First-principles data

C21H14ClFO2 in P-1, #2 | r²SCAN+rVV10 | effective mass of electrons at an angle of 15° to [1−11] 9.9 m_e | effective mass of electrons at an angle of 22° to [110] 19 m_e | effective mass of electrons at an angle of 17° to [111] 29 m_e